Computed values

the Si–H bond-breaking reaction of Si(SiH$_{3}$)$_{3}$–H, a cluster model for Si, with F⁻(aq) (2 further explicit waters, etchant at 1 mol/L, associative path) was studied in LC-ωPBE-D3(BJ)/SMD//B3LYP-D4 (remark: this method missed its lab check), where its reactant-complex free energy at 25 °C, referenced to the free reactants equals 32.7 kJ mol⁻¹, its G(TS1) − G(separated reactants) for Si–F formation at 25 °C equals 60.6 kJ mol⁻¹, its ΔG(separated reactants → intermediate adduct) at 25 °C equals 52.0 kJ mol⁻¹, its relative Gibbs energy of TS2 (Si-H cleavage and H transfer, 25 °C, separated reactants = 0) equals 108.3 kJ mol⁻¹ and its product-complex free energy at 25 °C, referenced to the free reactants equals 4.4 kJ mol⁻¹.